- Y4AsP2Se in P2/m, -1.5% biaxial strain in the (001) plane: r2SCAN density of states within about 0.2 eV of the Fermi level 0.204 states/eV per atom, energy relative to the unstrained cell 5.599 meV/atom, mean in-plane stress, positive in tension -2.583 GPa
- WNb2CN2 in Amm2: LAK density of states within about 0.2 eV of the Fermi level 0.076 states/eV per atom
- TiPdZn2 in Pmmn: PBEsol density of states within about 0.2 eV of the Fermi level 0.494 states/eV per atom, shear modulus (Hill average) 55.34 GPa, Young's modulus (Hill average) 146.8 GPa, Poisson's ratio (Hill average) 0.326, longitudinal speed of sound in a polycrystal 5.073 km/s, transverse speed of sound in a polycrystal 2.575 km/s
- SrAu2Zn2 in I4/mmm: TPSS density of states within about 0.2 eV of the Fermi level 0.417 states/eV per atom
- SnTi3C2Ge2 in Pmm2: SOGGA density of states within about 0.2 eV of the Fermi level 0.742 states/eV per atom
- fluorite-type NiSi2, -1.5% biaxial strain in the (110) plane: HSE06 density of states within about 0.2 eV of the Fermi level 0.234 states/eV per atom, mean Fermi velocity 7.358 10⁵ m/s, energy relative to the unstrained cell 3.395 meV/atom, mean in-plane stress, positive in tension -3.279 GPa
- TaNbInC in P-6m2: AM05 density of states within about 0.2 eV of the Fermi level 0.409 states/eV per atom
- AgZnIn in F-43m: SCAN density of states within about 0.2 eV of the Fermi level 0.328 states/eV per atom, mean Fermi velocity 13.23 10⁵ m/s
- L12 FePd3 in Pm-3m, +1.5% biaxial strain in the (110) plane: r2SCAN density of states within about 0.2 eV of the Fermi level 0.574 states/eV per atom, mean Fermi velocity 3.998 10⁵ m/s, spin polarisation near the Fermi level -44.98 %, largest spin moment on one atom 3.594 μB, energy relative to the unstrained cell 6.340 meV/atom, mean in-plane stress, positive in tension 4.607 GPa [measured: unstrained FePd3 (Pm-3m): ordered moment = 2.86 μB (for Fe, ordered alloy, neutron diffraction)]
- InGaPSb in P3m1: LDA density of states within about 0.2 eV of the Fermi level 0.146 states/eV per atom
- LaHfCu2 in P4/mmm, on the lattice of LaHfRh2: LDA density of states within about 0.2 eV of the Fermi level 1.071 states/eV per atom, mean Fermi velocity 3.598 10⁵ m/s
- SrMgZn2 in R3m: HSEsol density of states within about 0.2 eV of the Fermi level 0.463 states/eV per atom, mean Fermi velocity 6.715 10⁵ m/s
- Ta2Ni3Ir in R-3m: PBEsol (remark: doubtful: the average over energy may be far from the value at the Fermi level itself, and can even change the other way) density of states within about 0.2 eV of the Fermi level 1.056 states/eV per atom
- Ta5Fe in P4/mmm: mBEEF density of states within about 0.2 eV of the Fermi level 0.893 states/eV per atom, spin polarisation near the Fermi level 5.44 %, largest spin moment on one atom 1.633 μB
- NiAsS in Pmn2_1: LDA density of states within about 0.2 eV of the Fermi level 0.573 states/eV per atom
- TiAu2Al in P6_3/mmc: vdW-DF2 density of states within about 0.2 eV of the Fermi level 0.909 states/eV per atom
- Zr3Cu2 in I4/mmm, at 4 GPa: r²SCAN+SOC density of states within about 0.2 eV of the Fermi level 0.711 states/eV per atom
- Sc2Pd3Pt in R-3m: LDA density of states within about 0.2 eV of the Fermi level 0.735 states/eV per atom
- RhNi3 in I4/mmm, on the lattice of CoNi3: AM05 density of states within about 0.2 eV of the Fermi level 1.523 states/eV per atom, mean Fermi velocity 2.333 10⁵ m/s, spin polarisation near the Fermi level -9.95 %, largest spin moment on one atom 0.571 μB
- Hf2Ta3N4 in P-3m1: HSE06 density of states within about 0.2 eV of the Fermi level 0.261 states/eV per atom
- InGa3VSb5 in R3m: TASK density of states within about 0.2 eV of the Fermi level 0.165 states/eV per atom, spin polarisation near the Fermi level 59.17 %, largest spin moment on one atom 2.474 μB
- Ir2Cu in I4/mmm: HSE06 density of states within about 0.2 eV of the Fermi level 0.553 states/eV per atom, mean Fermi velocity 5.110 10⁵ m/s
- ordered Sn0.5Ge0.25Si0.25 in Pmm2, -2.25% uniaxial strain along [010], other dimensions held: r2SCAN density of states within about 0.2 eV of the Fermi level 0.039 states/eV per atom, energy relative to the unstrained cell 5.513 meV/atom, uniaxial stress, positive in tension -2.729 GPa
- Pt3Au2 in P-3m1, +2% biaxial strain in the (11-20) plane: LDA (VWN) density of states within about 0.2 eV of the Fermi level 0.964 states/eV per atom
- TaNbTi2C2 in P3m1: HSE06 density of states within about 0.2 eV of the Fermi level 0.787 states/eV per atom
- NiPt5Fe2 in I4/mmm: BEEF-vdW density of states within about 0.2 eV of the Fermi level 1.006 states/eV per atom, spin polarisation near the Fermi level -51.70 %, largest spin moment on one atom 3.215 μB
- Nb3Co2Cu in P-3m1, +2% uniaxial strain along [11-20]: OFR2 density of states within about 0.2 eV of the Fermi level 0.860 states/eV per atom, energy relative to the unstrained cell 3.383 meV/atom, uniaxial stress, positive in tension 3.957 GPa
- Mn3Ge in I4/mmm, -0.5% biaxial strain in the (100) plane: PBEsol (remark: not the ground state) density of states within about 0.2 eV of the Fermi level 0.748 states/eV per atom, mean Fermi velocity 2.646 10⁵ m/s, spin polarisation near the Fermi level -9.55 %, largest spin moment on one atom 1.750 μB, energy relative to the unstrained cell 0.455 meV/atom, mean in-plane stress, positive in tension -1.359 GPa [measured: unstrained Mn3Ge (D0_22, I4/mmm): ordered moment = 1.9 μB (for Mn, 298 K, composition Mn3.4Ge, site II)]
- W in Pm-3n, +2.4% biaxial strain in the (110) plane, other dimensions held: PBEsol density of states within about 0.2 eV of the Fermi level 0.325 states/eV per atom, energy relative to the unstrained cell 39.17 meV/atom, mean in-plane stress, positive in tension 15.49 GPa
- TiRhAl2 in P-6m2, on the lattice of TiAgAl2: PBEsol density of states within about 0.2 eV of the Fermi level 0.871 states/eV per atom, mean Fermi velocity 2.994 10⁵ m/s
- BaPdGa in P-6m2: HISS density of states within about 0.2 eV of the Fermi level 0.671 states/eV per atom, mean Fermi velocity 4.927 10⁵ m/s
- Ta2CoNi3 in R-3m: HSE06 density of states within about 0.2 eV of the Fermi level 0.767 states/eV per atom